Y2B3C5 (space group Amm2) by anisotropic Eliashberg theory in r²SCAN → anisotropic Migdal–Eliashberg critical temperature Tc calculated with r²SCAN 12.8 K
RuScSb (space group F-43m) by anisotropic Eliashberg theory in r²SCAN → anisotropic Migdal–Eliashberg critical temperature Tc calculated with r²SCAN 13.5 K
Tc2MoHf3Ge3 (space group Amm2) by anisotropic Eliashberg theory in r²SCAN → anisotropic Migdal–Eliashberg critical temperature Tc calculated with r²SCAN 0.8 K
AlNb12SiSb2 (space group Fm-3) by anisotropic Eliashberg theory in r²SCAN → anisotropic Migdal–Eliashberg critical temperature Tc calculated with r²SCAN 18.7 K
Be2CuPt (space group P4/mmm) by anisotropic Eliashberg theory in r²SCAN → anisotropic Migdal–Eliashberg critical temperature Tc calculated with r²SCAN 3.1 K
Hf4AsSe3 (space group P-6m2) by anisotropic Eliashberg theory in r²SCAN → anisotropic Migdal–Eliashberg critical temperature Tc calculated with r²SCAN 1.0 K
CeRhPt4Si (space group P4/mmm) by anisotropic Eliashberg theory in r²SCAN → anisotropic Migdal–Eliashberg critical temperature Tc calculated with r²SCAN 0.0 K
RuY2H6 (space group Fm-3m) by anisotropic Eliashberg theory in r²SCAN → anisotropic Migdal–Eliashberg critical temperature Tc calculated with r²SCAN 1.8 K